{"compound": "GeS2", "space_group": "Pa-3", "method": "LDA", "remark": "doubtful: it includes the strain energy of another functional's geometry", "total energy with respect to the I-42d structure [meV per atom]": 273.2}
{"compound": "InCuS2", "space_group": "R3m", "method": "MS2", "remark": "doubtful: it includes the strain energy of another functional's geometry", "total energy with respect to the I-42d structure [meV per atom]": 41.07}
{"compound": "spinel In2MgSe4", "method": "r²SCAN+D3(BJ)", "remark": "doubtful: it includes the strain energy of another functional's geometry", "total energy with respect to the I-42d structure [meV per atom]": -43.07}
{"compound": "α-quartz SiO2", "space_group": "P3221", "method": "GGA-PBEsol", "remark": "doubtful: it includes the strain energy of another functional's geometry", "total energy with respect to the I-42d structure [meV per atom]": 4.56}
{"compound": "NaS2", "space_group": "P63/mmc", "method": "PET-OMAD-S (machine-learned potential)", "remark": "doubtful: it includes the strain energy of another functional's geometry", "total energy with respect to the I-42d structure [meV per atom]": 759.6}